Calculated properties

DFT-PBEsol predicts that Na₂CdO₂ (C2/c, #15) has a formation enthalpy of -1.21 eV atom⁻¹.

DFT-r2SCAN gives BaPbGa₂S₆ (P1, #1) a formation enthalpy of -0.99 eV atom⁻¹.